| Compound | Space group | Case | Method | Remark | Isotropic hf interaction constant a of ⁶⁹Ga [MHz] | Dipolar hyperfine coupling T(⁶⁹Ga) (A∥ = A_iso + 2T) [MHz] |
|---|---|---|---|---|---|---|
| wurtzite GaN | P63mc | Tc on Ga's site, charge +1, spin 1/2, about Cs symmetry, nucleus: Ga with 4 N at 1.93 to 1.97 Å, 3.26 Å from the atom with the most spin, mean of 2 alike | r2SCAN on HSE06 geometries | the isotropic part lacks core polarization; in a test radical the isotropic part was over 25% off the all-electron value | 5.06 | 1.36 |